Computed values

According to r²SCAN+rVV10, Ti₂GaC(0001)/NdScO₃(100) (remark: this method failed a lab check: work of separation) has an ideal work of separation (W_sep) of 2.45 J/m².